Crystal; System; Method; N-N distance in the transition state (breaking bond) [Å]; Magnitude of the transition state's imaginary frequency (rigid slab) [cm-1]; Net Bader charge on the adsorbate in the transition state [e]; Zero-point correction to the forward barrier [eV]
N2O* → NO* + N* on Ru(0001) precovered with 2.9 tmm nm⁻²; 1.02 nm² cell, tmm: trimethylenemethane; rev-vdW-DF2; 1.72; 312; -1.33; -0.02